DFT results

Q: What does r2SCAN meta-GGA give for RaNbO3 in P63/mmc?
A: The smallest principal plasma frequency ħω_p is 2.12 eV, the intermediate-to-maximum principal plasma frequency ratio is 0.68, the solar absorptance of a flat surface is 74 %, the luminous transmittance in daylight (10 nm film) is 89 %, the −Re(ε)/Im(ε) at a wavelength of 633 nm is 0.00 and the reflectivity at 633 nm is 10 %.

Task: estimate the r2SCAN meta-GGA result for hexagonal Ba5Hg3 in P63/mcm (wavelength: 555, thickness: 10).
Answer: smallest principal plasma frequency ħω_p 0.93 eV, intermediate-to-maximum principal plasma frequency ratio 0.65, reflectivity at 555 nm 61 %, −Re(ε)/Im(ε) at a wavelength of 555 nm 0.95, CIELAB lightness 81 and CIELAB a* -1